Calculated properties

Crystal, Symmetry, Method, Result
Pr5O4(TeO3)2Br3, "C2/m, monoclinic", r2SCAN, shortest Te–O distance 1.84 Å; shortest Pr–O distance 2.31 Å; shortest Pr–Br distance 3.18 Å
NaPu2Br6, "R3, rhombohedral", r2SCAN+rVV10, shortest Na–Br distance 2.91 Å; shortest Pu–Br distance 2.92 Å
C11H12FIN4O3, "P1, triclinic", r2SCAN+rVV10, shortest H–O distance 0.97 Å; shortest H–N distance 1.01 Å; shortest C–H distance 1.08 Å; shortest C–N distance 1.33 Å; distance between nearest carbon atoms 1.37 Å; shortest C–F distance 1.41 Å
ordered Na3Sb0.5P0.5, "P-6m2, hexagonal", r2SCAN+rVV10, distance between nearest sodium atoms 2.91 Å; shortest Na–P distance 2.92 Å; shortest Na–Sb distance 2.96 Å
NaLiReBr6, "P-31c, trigonal", r2SCAN+rVV10, shortest Re–Br distance 2.52 Å; shortest Li–Br distance 2.68 Å; shortest Na–Br distance 2.93 Å
C12H6F2N2O4Zn, "Fdd2, orthorhombic", r2SCAN+rVV10, shortest C–H distance 1.08 Å; shortest C–O distance 1.25 Å; shortest C–N distance 1.33 Å; shortest C–F distance 1.34 Å; distance between nearest carbon atoms 1.38 Å; shortest Zn–O distance 2.02 Å
La2Ni4Ge3Sb, "P4mm, tetragonal", r2SCAN, shortest Ni–Ge distance 2.36 Å; shortest Ni–Sb distance 2.50 Å; shortest La–Ni distance 3.21 Å
K4NpPu3S8, "R-3m, rhombohedral", r2SCAN+rVV10, shortest Pu–S distance 2.81 Å; shortest Np–S distance 2.82 Å; shortest K–S distance 3.19 Å
Mg2MnPd8, "C2/m, monoclinic", r2SCAN, shortest Mg–Pd distance 2.67 Å; shortest Mn–Pd distance 2.70 Å; distance between nearest palladium atoms 2.74 Å
InVF6, "Fm-3m, cubic", r2SCAN+U, shortest V–F distance 1.94 Å; shortest In–F distance 2.07 Å
NbVPd14, "P4/mmm, tetragonal", r2SCAN, shortest V–Pd distance 2.71 Å; shortest Nb–Pd distance 2.72 Å; distance between nearest palladium atoms 2.72 Å
C10H13CuN3O6, "P-1, triclinic", r2SCAN+rVV10, shortest H–O distance 0.98 Å; shortest N–H distance 1.02 Å; shortest H–C distance 1.08 Å; shortest C–O distance 1.25 Å; shortest N–C distance 1.28 Å; distance between nearest carbon atoms 1.38 Å
BaPd3Ge, "Imma, orthorhombic", r2SCAN, shortest Pd–Ge distance 2.49 Å; shortest Ba–Pd distance 3.17 Å
Ta3V8Mo, "P3m1, trigonal", r2SCAN, distance between nearest vanadium atoms 2.48 Å; shortest V–Mo distance 2.86 Å; shortest Ta–V distance 2.87 Å
Rb2CuZnF6, P4/mmm, r2SCAN, shortest Cu–F distance 2.00 Å; shortest Zn–F distance 2.06 Å; shortest Rb–F distance 2.87 Å
RbClO3 (rubidium chlorate), "R3m, rhombohedral", r2SCAN, shortest Cl–O distance 1.50 Å; shortest Rb–O distance 3.06 Å
Ca3EuV4O12, "Pm, monoclinic", r2SCAN+U, shortest V–O distance 1.86 Å; shortest Ca–O distance 2.32 Å; shortest Eu–O distance 2.36 Å
BaPdIn3, "Cmcm, orthorhombic", r2SCAN, shortest Pd–In distance 2.69 Å; shortest Ba–In distance 3.55 Å
CuPdSbSe3, P212121, r2SCAN, shortest Cu–Se distance 2.38 Å; shortest Pd–Se distance 2.44 Å; shortest Sb–Se distance 2.65 Å
C16H22N8NiO10, "P-1, triclinic", r2SCAN+rVV10, shortest Ni–O distance 2.03 Å
SrY2Sn9, "P4/mmm, tetragonal", r2SCAN, shortest Y–Sn distance 3.30 Å; distance between nearest tin atoms 3.31 Å; shortest Sr–Sn distance 3.37 Å
Sr2ZrGeS5, "Cmc2_1, orthorhombic", r2SCAN, shortest Ge–S distance 2.43 Å; shortest Zr–S distance 2.48 Å; shortest Sr–S distance 2.93 Å
BaSr2MnO5, I4/mcm, r2SCAN+U, shortest Mn–O distance 1.77 Å; shortest Sr–O distance 2.50 Å; shortest Ba–O distance 2.88 Å
Fr3Mg2F7, "I4/mmm, tetragonal", r2SCAN, shortest Mg–F distance 1.96 Å; shortest Fr–F distance 3.00 Å